DFT (PBE) run on D022 TaAl3 in I4/mmm finished: density of states within about 0.2 eV of the Fermi level = 0.165 states/eV per atom, mean Fermi velocity = 3.384 10⁵ m/s
DFT (PBEsol) run on HfZr2N3 in I4/mmm finished: density of states within about 0.2 eV of the Fermi level = 0.307 states/eV per atom, shear modulus (Hill average) = 164.1 GPa, Young's modulus (Hill average) = 410.4 GPa, elastic constant C11 = 484.4 GPa, elastic constant C12 = 227.1 GPa, elastic constant C13 = 110.9 GPa
rVV10 run on B1 titanium carbide finished: density of states within about 0.2 eV of the Fermi level = 0.151 states/eV per atom, mean Fermi velocity = 5.626 10⁵ m/s, Drude plasma energy (mean over directions) = 3.538 eV, resistivity times mean free path, ρλ (mean over directions) = 23.79 10⁻¹⁶ Ω m²
DFT-LDA run on Heusler LuPd2Pb finished: density of states within about 0.2 eV of the Fermi level = 0.439 states/eV per atom, mean Fermi velocity = 6.152 10⁵ m/s
SCAN run on ZrC in Fm-3m, on the lattice of TaC finished: density of states within about 0.2 eV of the Fermi level = 0.122 states/eV per atom
WC run on Zr3CN2 in I4/mmm finished: density of states within about 0.2 eV of the Fermi level = 0.270 states/eV per atom
DFT (PBE) run on hcp zinc in P63/mmc, uniaxial strain ∥ [11-20]: +3.6%, transverse dimensions constant finished: density of states within about 0.2 eV of the Fermi level = 0.243 states/eV per atom, mean Fermi velocity = 12.73 10⁵ m/s
r2SCAN meta-GGA run on hexagonal silver oxide in P-3m1, lattice parameters set to Ag2F values finished: density of states within about 0.2 eV of the Fermi level = 0.838 states/eV per atom, mean Fermi velocity = 2.393 10⁵ m/s, Drude plasma energy (mean over directions) = 3.433 eV, Drude plasma energy (in the basal plane) = 3.482 eV, Drude plasma energy (along c) = 3.334 eV, resistivity times mean free path, ρλ (mean over directions) = 12.38 10⁻¹⁶ Ω m²